Task: estimate the HSE result for a neutral La self-interstitial in intermetallic La$_{2}$Rh$_{2}$Au (P4/mbm) (periodic cell with 30 atoms).
Answer: average DOS within approximately ±0.4 eV of the Fermi level 0.484 states/eV per atom

Task: estimate the MS1 result for barium niobium titanium oxide (Ba$_{3}$NbTi$_{2}$O$_{9}$) (P-3m1).
Answer: average DOS within approximately ±0.4 eV of the Fermi level 0.205 states/eV per atom